Simulation summary

r²SCAN+D3(BJ) run on Bi2Te3-type In2Te3 (R-3m), sheet, 2 layers finished: electron work function = 5.37 eV
DFT-PBE run on nickel silicide NiSi (Pmmn, No. 59), (001) slab, 9.4 Å thick film finished: electron work function = 4.16 eV [measured: NiSi (Pnma): work function 4.82 eV]
DFT-PBEsol run on RuAs (Pnma), (001) surface, 12.7 Å film finished: electron work function = 4.92 eV
DFT-PBE run on vanadium niobium sulfide VNbS4 (Cmmm, No. 65), (100) slab, 4.1 Å thick film finished: electron work function = 5.35 eV
DFT-PBE run on hafnium titanium niobium nitride HfTiNbN3 (I4mm, No. 107), (110) slab, 8.7 Å thick film finished: electron work function = 2.70 eV
DFT-PBE run on Au-Ga compound AuGa, (001) surface slab, ca. 13 Å thick, outermost gallium exchanged for tin (remark: doubtful) finished: electron work function = 4.27 eV
DFT-PBE run on In-Sn compound In6Sn (C2/m, No. 12), (110) slab, 9.7 Å thick film finished: electron work function = 3.88 eV
DFT-PBEsol run on HfMoSi (Pnma), (010) surface, 5.2 Å film finished: electron work function = 4.10 eV
WC run on titanium palladium silicide TiPdSi2 (Pmc21, No. 26), (010) slab, 14.3 Å thick film finished: electron work function = 4.59 eV
DFT-PBEsol run on Zr3C2N (P6322, No. 182), (10-10) slab, 14.6 Å thick film finished: electron work function = 3.32 eV
DFT (LDA) run on nickel silicide Ni3Si (Pm-3m, No. 221), (111) slab, 4.0 Å thick film finished: electron work function = 5.06 eV
RPBE run on GaAl (R-3m), (10-10) surface, 6.7 Å film finished: electron work function = 3.92 eV
DFT-PBEsol run on Ta-W-Mo compound TaWMo (I4mm, No. 107), (100) slab, 7.9 Å thick film finished: electron work function = 4.14 eV
DFT (LDA) run on Ag-Cu compound AgCu6 (C2/m, No. 12), (001) slab, 5.7 Å thick film finished: electron work function = 4.56 eV
DFT-PBE run on rock-salt HfC (Fm-3m, No. 225), (110) slab, 9.7 Å thick film finished: electron work function = 3.49 eV [measured: HfC (Fm-3m): work function 3.47 eV (298 K)]
DFT-PBE run on lithium iron zinc arsenide LiFe2ZnAs2 (Pmma, No. 51), (110) slab, 3.8 Å thick film (remark: doubtful) finished: electron work function = 4.33 eV
RPBE run on zeta-Fe2N-type W2C, (010) slab, 9.1 Å thick film finished: electron work function = 3.85 eV [measured: W2C (phase not stated): work function 4.58 eV (Richardson constant 190 A/cm2K2)]
PBE+D2 run on nickel selenide NiSe, (11-20) surface slab, ca. 10 Å thick, outermost selenium exchanged for tellurium finished: electron work function = 4.52 eV
vdW-DF2 run on NiAg, (110) film, about 8 Å thick, with Li for the outermost Ag finished: electron work function = 3.09 eV
DFT-PBE run on MnPS3, neutral P-on-Mn antisite in a sheet, 30-atom cell (remark: not the ground state) finished: electron work function = 4.66 eV
DFT-PBE run on Nb2CO (P-6m2, No. 187), (11-20) slab, 4.5 Å thick film finished: electron work function = 3.67 eV
DFT-PBEsol run on ordered Zr0.5Ti0.5N (Pmmn, No. 59), (010) slab, 8.8 Å thick film finished: electron work function = 2.48 eV
DFT-PBEsol run on niobium vanadium silicide NbV2Si6 (C222, No. 21), (001) slab, 12.8 Å thick film finished: electron work function = 4.33 eV
DFT (LDA) run on c-BAs, (110) slab, 5.1 Å thick film finished: electron work function = 5.76 eV